Computed values

Task: estimate the r2SCAN+rVV10 result for Zr3SeCl7 [P3m1].
Answer: effective mass of conduction electrons within the a–b plane 12 mₑ and electron mass parallel to the c-axis 5.7 mₑ

Task: estimate the r2SCAN+rVV10 result for CuPdBr$_6$ (copper palladium bromide) [No. 12].
Answer: effective mass of electrons at an angle of 6° to [101] 0.59 mₑ, effective mass of electrons at an angle of 4° to [10$\bar{1}$] 8.3 mₑ and effective electron mass in the b direction 8.4 mₑ

Task: estimate the r2SCAN+rVV10 result for Rb$_3$TbAc$_2$Se$_6$ (rubidium terbium actinium selenide) [No. 12].
Answer: effective electron mass in the b direction 0.50 mₑ, conduction-band effective mass along the bc-plane normal 0.54 mₑ and electron mass parallel to the c-axis 0.67 mₑ

Task: estimate the DFT-r2SCAN result for Cd$_3$ZnO$_4$ (cadmium zinc oxide) [No. 31].
Answer: effective mass of electrons along the crystallographic a axis 0.087 mₑ, effective electron mass in the b direction 0.088 mₑ and electron mass parallel to the c-axis 0.11 mₑ

Task: estimate the DFT-r2SCAN result for Y7O6F9 [C2].
Answer: electron mass parallel to the c-axis 1.7 mₑ, effective electron mass in the b direction 1.9 mₑ and effective mass of electrons along the crystallographic a axis 8.5 mₑ

Task: estimate the r2SCAN+rVV10 result for CsYSiS$_4$ [No. 4].
Answer: effective electron mass in the b direction 0.87 mₑ, electron mass in a direction 9° away from the perpendicular to the b–c plane 1.2 mₑ and effective mass m$_n$* for electrons 9° away from the c axis 8.7 mₑ

Task: estimate the r2SCAN+rVV10 result for KAcPo$_2$ [No. 166].
Answer: effective mass of conduction electrons within the a–b plane 0.42 mₑ and electron mass parallel to the c-axis 0.61 mₑ

Task: estimate the r2SCAN+rVV10 result for NaSrScCl$_6$ (sodium strontium scandium chloride) [No. 163].
Answer: effective mass of conduction electrons within the a–b plane 11 mₑ

Task: estimate the r2SCAN+rVV10 result for SnH$_2$F$_4$ [No. 9].
Answer: electron mass 9° off the a-axis 0.96 mₑ, effective electron mass in the b direction 1.7 mₑ and effective mass of electrons at an angle of 9° to the normal of the ab plane 4.6 mₑ

Task: estimate the r2SCAN+rVV10 result for Cu$_2$CdSnTe$_4$ (copper cadmium tin telluride) [No. 121].
Answer: effective mass of conduction electrons within the a–b plane 0.17 mₑ and electron mass parallel to the c-axis 0.20 mₑ

Task: estimate the DFT-r2SCAN result for HoBi(AsO4)2 [I-4m2].
Answer: effective mass of conduction electrons within the a–b plane 0.46 mₑ and electron mass parallel to the c-axis 1.4 mₑ

Task: estimate the DFT-r2SCAN result for EuGd(PO$_4$)$_2$ [No. 119].
Answer: effective mass of conduction electrons within the a–b plane 38 mₑ and electron mass parallel to the c-axis 25 mₑ